Calculated properties

1. wurtzite Al0.75Sc0.25N with Lu on 8.33% of the cation sites, stress-free, one quasi-random Al32Sc12Lu4N48 cell: GGA-PBEsol (remark: not checked against measurements) cell parameter a 3.281 Å, unit-cell edge c 5.003 Å
2. N on O's site in amorphous InGaZnO4, at an O site originally bonded to Ga at 1.89 Å, Zn at 1.95 Å, In at 2.12 Å: HSE (remark: a learned potential made the glass; not checked against measurements, and a related check on crystals missed; a single hole may be bound too weakly; one site in one model) (0/-) CTL below the CBM 0.91 eV, (0/-) CTL above the VBM 1.49 eV
3. clean (100) surface of TiN, Cl atom (bonded to Al, and to Ti of the surface) of intact adsorbed AlMe2Cl, at a coverage of 0.86/nm²: RPBE ΔSCF on r2SCAN+rVV10 geometries (remark: its lab check passed, but had no case like this; the hole is probably overscreened in this small cell) Cl 2p3/2 BE (vs. EF, one-point calibration to experiment) 199.94 eV
4. NH(a) → H(a) + N(a) dissociation step on the Si-terminated Mo5Si3(110) facet: harmonic transition-state theory on r2SCAN+rVV10//rev-vdW-DF2 (remark: the same calculation in rev-vdW-DF2 missed its lab check on barriers) log₁₀ of the forward rate constant kf (s⁻¹) at 200 °C -2.6, log₁₀ of the forward rate constant kf (s⁻¹) at 300 °C 0.2, log₁₀ of the forward rate constant kf (s⁻¹) at 400 °C 2.2, 300 °C reverse rate constant per site at unit coverages, log10(k/s⁻¹) 1.2
5. (100)-oriented TiO2/SiO2 superlattice in the rutile structure, P2/m phase, 3/1 cation-layer periodicity, no external stress: HSE06 on r2SCAN+rVV10 geometries (remark: not checked against measurements) calculated band gap Eg 3.11 eV
6. a-SiO_x with x = 1.75 (simulation cell: Si40O70), reaction Si-Si + HF → Si-F + H-Si of one molecule with one Si-Si bond, single reaction site chosen for low ETS, 2.29 Å bond, first shell of attacked Si: 3 O and 1 Si, of leaving Si: 3 O and 1 Si, θ at the leaving atom = 100°, 109° and 120° relative to the bond: PBE0-D3(BJ) on r2SCAN+rVV10 geometries (remark: barely checked against measurements; the glass is a bond-switching model; other bonds change too; probably about 0.2 eV too low, to judge by coupled cluster on molecules) ΔE‡ (relative to the separated gas molecule and glass) 1.40 eV, activation energy relative to the molecule's lowest-energy state next to the bond 1.14 eV
7. bare (010) surface of NiSi (space group Pnma, b < a and b < c), Cl atom (bonded to Si, and to Ni of the surface) of intact adsorbed SiH3Cl, at a coverage of 0.89/nm²: PBEsol ΔSCF on r2SCAN+rVV10 geometries (remark: not checked against measurements; the thin slab distorts; the surface is metastable, as it has a lower form; partly dissociated, with a bond stretched by over 18%; at best metastable, as a reacted form is lower) Cl 2p3/2 binding energy plus the adsorbate-free surface's work function minus the 2p3/2 binding energy of Cl bonded to Si in gaseous SiH3Cl -3.36 eV
8. gaseous RuH2(PF3)2, name: dihydridobis(trifluorophosphine)ruthenium: r2SCAN-D4//ωB97X-D3(BJ) (remark: not checked against measurements) vertical ionization potential 8.94 eV, adiabatic ionisation potential (AIP) for forming the rearranged cation 8.27 eV, vertical electron affinity 1.09 eV, AEA 2.10 eV, negative-ion vertical detachment energy 4.14 eV
9. dissociation of adsorbed SiH3SiHSiH3 into adsorbed SiH3SiH and SiH3 on the Si-terminated TaSi2(10-12) surface: harmonic transition-state theory on RPBE//rev-vdW-DF2 (remark: an adsorbate has partly split; the saddle has no imaginary mode on a rigid slab; the saddle is mainly another motion than the bond's breaking; further bonds break past the saddle) log₁₀ of the forward rate constant kf (s⁻¹) at 200 °C 10.7, log₁₀ of the forward rate constant kf (s⁻¹) at 300 °C 11.0, log₁₀ of the forward rate constant kf (s⁻¹) at 400 °C 11.2
10. Ca-doped polar orthorhombic ZrO2 (Pca2₁) with Ca on 3.12% of cation sites and charge-compensating vacancies on 1.56% of O sites, (001) epitaxial film, -1% biaxial strain, alloy modeled by one Zr31CaO63 SQS: LDA (remark: not checked against measurements) mean static relative permittivity at constant strain 24.1, out-of-plane static dielectric constant at fixed strain 26.9, mean optical dielectric constant 5.42, static dielectric tensor component ε11 at fixed strain, with 1 along the long axis a 20.5, low-frequency dielectric constant along [010], clamped cell 25.0, εcc(0) at fixed strain, c being the polar axis 26.9
11. gas-phase reaction MoCl4(NH2) → MoCl4 + NH2: a collision-limit estimate on PBE0-D3(BJ) (remark: not checked against measurements) upper limit of log10 k∞ (k∞ in s⁻¹) at 200 °C -4.8, upper limit of log10 k∞ (k∞ in s⁻¹) at 300 °C -0.8, upper limit of log10 k∞ (k∞ in s⁻¹) at 400 °C 1.9
12. a-Ta2O5 slab with 4.7 surface OH per nm², HfCl4 adsorbed on a full inhibitor layer of butylphosphonic acid (bound by BuPO3H2 + OH* → PC4H10O3* + H2O; 4.7 per nm²), less one molecule per cell,, 1.27 nm² supercell, gas pressure 10 Pa: transition-state theory on rev-vdW-DF2//r2SCAN+rVV10 (remark: not checked against measurements; one patch of a glass that a learned potential made; the reference layer relaxed to a lower form; the slab has a lower form; with estimated vibrations) common logarithm of the fraction of sites occupied by the intact molecule at equilibrium at 250 °C, disregarding reactions -0.5
13. m-phase Hf0.5Zr0.5O2 with P21/c symmetry, Hf16Zr16O64 SQS supercell, one configuration, matched to the polar phase's (101) plane at -3% biaxial strain, own lowest-energy orientation: r2SCAN+rVV10 (remark: the monoclinic phase is strongly distorted) mean Bader net atomic charge on hafnium 2.73 e, mean Bader net atomic charge on zirconium 2.69 e, mean Bader net atomic charge on oxygen -1.35 e
14. Pd2Al3 (P-3m1), brittle cleavage parallel to the (0001) crystallographic plane, D513 structure, cut between atomic planes 1.50 Å apart, with Al outermost on both sides: r²SCAN unrelaxed separation energy at an opening displacement of 0.15 Å 0.085 J/m^2, unrelaxed separation energy at an opening displacement of 0.3 Å 0.307 J/m^2, unrelaxed separation energy at an opening displacement of 0.45 Å 0.597 J/m^2, unrelaxed separation energy at an opening displacement of 0.6 Å 0.915 J/m^2, unrelaxed separation energy at an opening displacement of 0.8 Å 1.338 J/m^2, unrelaxed separation energy at an opening displacement of 1.05 Å 1.818 J/m^2
15. beta-trisilicon tetranitride (P63/m), germanium–hydrogen complex (Ge_Si–H_i), charge 0, spin 1/2, about Cs symmetry, nucleus: Si with 4 N at 1.71 to 1.77 Å, 2.77 Å from the atom with the most spin, mean of 2 alike: PBEsol on HSE06 geometries (remark: this charge is never the stable one; the isotropic part lacks core polarization) isotropic HFCC of ²⁹Si 0.57 MHz, silicon-29 dipolar hyperfine coupling constant (A∥ − A_iso)/2 -1.06 MHz
16. gas-phase dissociative electron attachment e⁻ + SiMe2(iBu) → SiMe2⁻ + iBu: ωB97M-V//ωB97X-D3(BJ) (remark: not checked against measurements) 0 K thermochemical threshold energy 2.13 eV
17. reaction AuCl(C2H4)(g) + e⁻ → Au(C2H4)⁻(g, weakly bound fragment complex) + Cl(g): CCSD(T)//ωB97X-D3(BJ) (remark: not checked against measurements) 0 K thermochemical threshold energy 2.48 eV
18. amorphous In-Ga-Zn oxide (In:Ga:Zn = 1:1:2), In atom (bonded to 6 O; to 5 O without the defect; 2.55 Å from the defect) at interstitial H (charge -1; as a hydroxyl; nearest metals Zn at 2.3 Å, Zn at 2.4 Å, In at 2.5 Å, Zn at 2.8 Å and Zn at 3.1 Å): r²SCAN (remark: such values missed their lab check, which had only other elements; a learned potential made the glass; metals trap two of the electrons, and in HSE06 such forms are almost never as stable as charge +1) ¹¹⁵In nuclear quadrupole coupling constant (C_Q) -128 MHz, quadrupolar asymmetry parameter ηQ 0.73
19. a-TiO2 slab with 4.1 surface OH per nm², H2O adsorbed on a full inhibitor layer of 3-hexyne (bound by hexyne + H* → C6H11*; 2.7 per nm²), 1.46 nm² supercell, gas pressure 10 Pa: transition-state theory on r2SCAN+rVV10 (remark: this method missed its lab check on layers' densities and losses; one patch of a glass that a learned potential made) common logarithm of the fraction of sites occupied by the intact molecule at equilibrium at 250 °C, disregarding reactions -4.0
20. the aqueous reaction CH3C(O)OOH + SiHF3 → CH3COOH + SiF3(OH), undissociated molecules at 1 mol/L in pure water, no explicit solvent: PBE0-D3(BJ)/SMD//B3LYP-D4 (remark: checked against only a few measurements) ΔG_rxn at 25 °C -438.4 kJ mol⁻¹
21. amorphous Ga-Zn-O with Ga:Zn = 1:1, O atom (bonded to 1 Ga and 3 Zn; 3.06 Å from the defect) at an O vacancy holding one H (charge +1; as H on metal; the missing O was bonded to 2 Ga and 2 Zn; nearest metals Zn at 1.6 Å, Zn at 1.9 Å, Ga at 3.1 Å, Zn at 3.1 Å and Ga at 3.2 Å): LAK on r2SCAN geometries (remark: such values missed their lab check; a learned potential made the glass; includes a lasting rearrangement of the glass; the sign means little, as η is near 1) ¹⁷O C_Q 1.93 MHz
22. 2H-phase WS2 (P63/mmc) with 2% Ta-for-W substitution (dopant concentration 3.7×10²⁰ cm⁻³), periodically doped bulk layered solid, neutral dopants, cell held at the pristine r2SCAN+rVV10 size and shape, no spin-orbit interaction: r2SCAN on r2SCAN+rVV10 geometries (remark: not checked against measurements) band velocity at the Fermi surface normalized to the undoped band's (corrected for the dopant array's band folding) 0.98, fraction of spectral weight remaining in the unfolded band at the Fermi surface (FS) 87 %, Ta contribution to the band at the Fermi level 3.8 %, wavefunction weight of the undoped band on the replaced atom at kF 1.3 %
23. gaseous Mg(NEt2)(OH), name: (diethylamido)(hydroxo)magnesium: B2GP-PLYP-D3(BJ)//ωB97X-D3(BJ) (remark: not checked against measurements) vertical ionization potential 7.41 eV, AIE 7.19 eV, AEA 0.23 eV, negative-ion vertical detachment energy 0.96 eV
24. Σ43 (556)[1-10] symmetric tilt grain boundary in bcc W: r2SCAN + Landauer transport (remark: this method missed its lab check; may not be converged) specific resistance 1.23 fΩ m², electron reflection coefficient R (mean) 50.9 %, Landauer conductance per unit area 0.4141 ×10¹⁵ S/m²
25. reaction of the SiO2 model cluster Si(OH)F2-OSiH3 with HF2⁻ and NH4⁺ in water that breaks the Si–O bond, 3 extra explicit H2O, [preassociated etchant] = 1 M, associative mechanism: PBE0-D3(BJ)/SMD//B3LYP-D4 (remark: this method missed its lab check) ΔG‡(25 °C, largest rise from reactants or any earlier minimum) 47.3 kJ mol⁻¹, log10(k_Eyring/s⁻¹) per bond at 25 °C with 1 mol/L pre-associated etchant 4.5
26. a free-standing (100) film of 8 cation layers cut from tetragonal (P42/nmc) ZrO2, indexed on a 3.6 × 3.6 × 5.2 Å cell, with 1 HCl taken up on each face per 37 Å² cell: r2SCAN+rVV10 (remark: not checked against measurements; sensitive to the arrangement of H) size of the vacuum-level shift from one face to the other 0.01 eV
27. quartz (silicon(IV) oxide) (P3221), arsenic–boron complex (AsSi–BSi), charge -1, spin 1/2, about C1 symmetry, nucleus: O with 1 Si at 1.61 Å and 1 As at 1.75 Å, 1.75 Å from the atom with the most spin: HSE (remark: this charge is never the stable one) PAW-sphere p spin population of the atom 0.031 electrons
28. the reaction Ru(CH3)Cp(CO)2* → RuCp(CO)2* + CH3* on Ru(0001): rev-vdW-DF2 (remark: this method puts whole depositions too far uphill) ΔEr (each adsorbed species calculated separately) -1.25 eV
29. BF3 adsorbate on hydroxylated hexagonal wurtzite ZnO(10-10) with surface densities of 3.0 nm⁻² terminal OH, 3.0 nm⁻² bridging OH and 3.0 nm⁻² H2O, molecular adsorption, coverage 0.75 nm⁻²: rev-vdW-DF2//r2SCAN+rVV10 (remark: not checked against measurements) adsorption energy, defined as E(adsorbate/surface) − E(surface) − E(free adsorbate) -1.34 eV
30. beryllium–cadmium neutral-atom pair in isolation, energetically most favorable electronic state identified: scalar-relativistic r2SCAN energy difference ΔE between the second-lowest and lowest electronic configurations found at a separation of 2.2 Å 0.62 eV, energy difference ΔE between the second-lowest and lowest electronic configurations found at a separation of 2.4 Å 0.92 eV
31. near-interface trivalent silicon (two Si back bonds, one O back bond), Al2O3 on Si(001), 0.6 Å into the Si from interface 2, the lower (001) face of Si against Al2O3, total charge 0, reaction: Si• + H2O → Si-OH + H: r2SCAN+rVV10 (remark: one path at one site in one model; a route with other bond changes is lower; the released atom ends up bonded, not free; not checked against measurements) forward activation energy 1.56 eV
32. niobium–indium neutral-atom pair in isolation, state: lowest found, energy reference: free atoms: scalar-relativistic r2SCAN (remark: not checked against measurements) interatomic potential at 0.35 Å 8049.9 eV, interatomic potential at 0.4 Å 5533.7 eV, interatomic potential at 0.45 Å 3935.5 eV, interatomic potential at 0.5 Å 2900.5 eV, interatomic potential at 0.6 Å 1672.6 eV, interatomic potential at 0.7 Å 987.8 eV